Calculated properties

Within HSE06, Pb2BiO2(PO4) (Cmc21) is found to have a calculated band gap of 4.03 eV.
K2Cd3Te4 (C222) was studied in HSEsol, where its calculated band gap equals 1.89 eV. In experiments on K2Cd3Te4 (phase not stated), the band gap is 2.26 eV.
The (110) surface of NbTc2Sb (Fm-3m) was studied in r²SCAN+rVV10, where its work function equals 4.33 eV.
AuMo3SeI5 (No. 2) was studied in HSE06, where its calculated band gap equals 2.27 eV.
Within r2SCAN, RbAlTiO4 (No. 173) is found to have a volume of 17.1 Å³/atom.
Within PBE, RuP3 (No. 204) is found to have a volume of 16.4 Å³/atom.
niobium iron antimonide half-Heusler was studied in PBE, where its density equals 8.50 g/cm³, its energy above competing phases equals -131 meV/atom and its cohesive energy equals 5.21 eV/atom.
Within r2SCAN, Ga5Al(BO3)6 (No. 2) is found to have an energy above competing phases of 1 meV/atom.